{"compound": "Ga2In6Sr", "space_group": "P4/mmm, tetragonal", "system": "Ge_Ga, 1 in every 8 substituted", "method": "DFT-HSE06", "density of states within about 0.4 eV of the Fermi level [states/eV per atom]": 0.360}